First-principles data

CaMg3Sn2 (C2/m) was studied in r2SCAN meta-GGA, where its Sn 5s orbital occupancy per atom equals 1.7, its centroid of the occupied Sn 5s PDOS (EF = 0) equals -7.40 eV, its Sn 5p orbital occupancy per atom equals 4.3 and its centroid of the occupied Sn 5p PDOS (EF = 0) equals -2.11 eV.

Within r2SCAN+U, PuO₆S (No. 14) is found to have an O 2p orbital occupancy per atom of 4.6 and an occupied O 2p band centre relative to the VBM of -2.71 eV.

Within r2SCAN+rVV10, Ag₂CePbBr₈ (No. 2) is found to have an Ag 4d orbital occupancy per atom of 9.9, an occupied Ag 4d band centre relative to the VBM of -2.28 eV, a Pb 6s orbital occupancy per atom of 2.0, an occupied Pb 6s band centre relative to the VBM of -6.93 eV, a Pb 6p orbital occupancy per atom of 1.4 and a Ce 5d orbital occupancy per atom of 2.0.

Ni₄Sr₂GeP₃ (No. 115) was studied in r2SCAN meta-GGA, where its Ni 3d orbital occupancy per atom equals 8.9, its centroid of the occupied Ni 3d PDOS (EF = 0) equals -2.10 eV, its Ge 4s orbital occupancy per atom equals 1.6, its centroid of the occupied Ge 4s PDOS (EF = 0) equals -8.78 eV, its Ge 4p orbital occupancy per atom equals 3.0 and its centroid of the occupied Ge 4p PDOS (EF = 0) equals -3.52 eV.

Within r2SCAN+rVV10, C₂₄H₁₆Cu₂FeI₄N₈ (No. 2) is found to have a N 2p orbital occupancy per atom of 3.5, an occupied N 2p band centre relative to the VBM of -5.30 eV, a H 1s orbital occupancy per atom of 0.6, an occupied H 1s band centre relative to the VBM of -7.08 eV, an I 5p orbital occupancy per atom of 4.9 and an occupied I 5p band centre relative to the VBM of -3.00 eV.

V5Rh4Pt (P4/mmm) was studied in r2SCAN meta-GGA, where its V 3d orbital occupancy per atom equals 3.8, its centroid of the occupied V 3d PDOS (EF = 0) equals -1.90 eV, its Rh 4d orbital occupancy per atom equals 8.2, its centroid of the occupied Rh 4d PDOS (EF = 0) equals -3.25 eV, its Pt 5d orbital occupancy per atom equals 8.9 and its centroid of the occupied Pt 5d PDOS (EF = 0) equals -4.33 eV.

Within r2SCAN meta-GGA, ordered NbW₀.₈Mo₀.₂ (No. 123) is found to have a Nb 4d orbital occupancy per atom of 4.2, a centroid of the occupied Nb 4d PDOS (EF = 0) of -2.12 eV, a W 5d orbital occupancy per atom of 4.9, a centroid of the occupied W 5d PDOS (EF = 0) of -2.01 eV, a Mo 4d orbital occupancy per atom of 5.3 and a centroid of the occupied Mo 4d PDOS (EF = 0) of -1.93 eV.

La2RuZn6 (C2/m) was studied in r2SCAN meta-GGA, where its Zn 3d orbital occupancy per atom equals 10 and its centroid of the occupied Zn 3d PDOS (EF = 0) equals -7.36 eV.

Within r2SCAN meta-GGA, Ta₅ScC₆ (No. 12) is found to have a Sc 3d orbital occupancy per atom of 1.9, a Ta 5d orbital occupancy per atom of 3.6, a C 2p orbital occupancy per atom of 3.4 and a centroid of the occupied C 2p PDOS (EF = 0) of -4.49 eV.

SrAu3Ga3 (Pmmn) was studied in r2SCAN meta-GGA, where its Au 5d orbital occupancy per atom equals 9.6, its centroid of the occupied Au 5d PDOS (EF = 0) equals -5.02 eV, its Ga 4s orbital occupancy per atom equals 1.4, its centroid of the occupied Ga 4s PDOS (EF = 0) equals -6.22 eV, its Ga 4p orbital occupancy per atom equals 2.3 and its centroid of the occupied Ga 4p PDOS (EF = 0) equals -3.44 eV.

Within r2SCAN meta-GGA, Ga₄WTi₅ (No. 123) is found to have a Ti 3d orbital occupancy per atom of 2.9, a centroid of the occupied Ti 3d PDOS (EF = 0) of -1.67 eV, a W 5d orbital occupancy per atom of 5.1, a centroid of the occupied W 5d PDOS (EF = 0) of -1.82 eV, a Ga 4s orbital occupancy per atom of 1.1 and a centroid of the occupied Ga 4s PDOS (EF = 0) of -7.11 eV.

Zr2TiAgN (P4/mmm) was studied in r2SCAN meta-GGA, where its Zr 4d orbital occupancy per atom equals 3.0, its centroid of the occupied Zr 4d PDOS (EF = 0) equals -2.07 eV, its Ti 3d orbital occupancy per atom equals 2.7, its centroid of the occupied Ti 3d PDOS (EF = 0) equals -1.63 eV, its Ag 4d orbital occupancy per atom equals 9.7 and its centroid of the occupied Ag 4d PDOS (EF = 0) equals -5.04 eV.